Calculated properties

| Compound | Symmetry | Case | Functional | Result |
|---|---|---|---|---|
| antifluorite Li2Te | Fm-3m | (311) surface, 11.8 Å film | GGA-PBEsol | surface energy per unit area 0.6 J/m^2 |
| trigonal SnSi5C6 | #157 | - | GGA-PBEsol | calculated largest spacing between adjacent energy levels near the Fermi level 2.296 eV; calculated energy separation between the highest filled and lowest empty states 2.296 eV |